Calculated properties

| crystal | symmetry | theory | result |
|---|---|---|---|
| GaO<sub>6</sub>Sc<sub>3</sub> | #36 | DFT-r2SCAN | elastic tensor component C<sub>11</sub> 347 GPa; elastic tensor component C<sub>12</sub> 79.5 GPa; elastic tensor component C<sub>13</sub> 98.0 GPa; elastic tensor component C<sub>22</sub> 292 GPa; elastic tensor component C<sub>23</sub> 91.4 GPa; elastic tensor component C<sub>33</sub> 400 GPa |
| Ca<sub>2</sub>InNi<sub>2</sub> | #15 | DFT-r2SCAN | elastic tensor component C<sub>44</sub> 25.8 GPa; elastic tensor component C<sub>55</sub> 32.9 GPa; elastic tensor component C<sub>66</sub> 28.9 GPa; elastic tensor component C<sub>15</sub> -11.4 GPa; elastic tensor component C<sub>25</sub> -1.4 GPa; elastic tensor component C<sub>35</sub> -2.3 GPa |
| Al<sub>4</sub>Co<sub>3</sub>Zn | #123 | DFT-r2SCAN | elastic tensor component C<sub>11</sub> 236 GPa; elastic tensor component C<sub>12</sub> 110 GPa; elastic tensor component C<sub>13</sub> 109 GPa; elastic tensor component C<sub>33</sub> 205 GPa; elastic tensor component C<sub>44</sub> 125 GPa; elastic tensor component C<sub>66</sub> 130 GPa |
| C<sub>3</sub>Nb<sub>2</sub>Ti | #12 | DFT-r2SCAN | elastic tensor component C<sub>11</sub> 575 GPa; elastic tensor component C<sub>12</sub> 145 GPa; elastic tensor component C<sub>13</sub> 168 GPa; elastic tensor component C<sub>22</sub> 572 GPa; elastic tensor component C<sub>23</sub> 172 GPa; elastic tensor component C<sub>33</sub> 547 GPa |
| Ir<sub>6</sub>Sc<sub>5</sub>Ta | #71 | DFT-r2SCAN | elastic tensor component C<sub>11</sub> 288 GPa; elastic tensor component C<sub>12</sub> 138 GPa; elastic tensor component C<sub>13</sub> 135 GPa; elastic tensor component C<sub>22</sub> 286 GPa; elastic tensor component C<sub>23</sub> 147 GPa; elastic tensor component C<sub>33</sub> 287 GPa |
| Sc<sub>3</sub>Zr | #11 | DFT-r2SCAN | elastic tensor component C<sub>46</sub> 0.4 GPa |
| Ti3InO | Cmcm | DFT-r2SCAN | elastic tensor component C<sub>44</sub> 40.7 GPa; elastic tensor component C<sub>55</sub> 77.0 GPa; elastic tensor component C<sub>66</sub> 85.4 GPa |
| C<sub>10</sub>H<sub>18</sub>O<sub>4</sub>Pb | #2 | r2SCAN+rVV10 | elastic tensor component C<sub>44</sub> 5.1 GPa; elastic tensor component C<sub>55</sub> 9.4 GPa; elastic tensor component C<sub>66</sub> 3.6 GPa; elastic tensor component C<sub>14</sub> 0.6 GPa; elastic tensor component C<sub>15</sub> 1.2 GPa; elastic tensor component C<sub>16</sub> 0.7 GPa |